DFT results

| Crystal | Case | Method | Remark | Instantaneous force on the projectile [eV/Å] | rNN(projectile–Si) [Å] | Kinetic energy E_kin of the bombarding particle [eV] |
|---|---|---|---|---|---|---|
| Cl-terminated Si(100)-(2×1) (one Cl per dimer atom) | one impact of a neutral 25 eV Ne atom, incident along the normal, on a line that passes 1.91 Å from Si 1.2 Å below the top and 0.14 Å from Si 2.5 Å below the top, slab at 0 K, at the moment of the greatest force on the projectile | r2SCAN molecular dynamics | one trajectory, not a mean | 41.3 | 1.22 | 3.76 |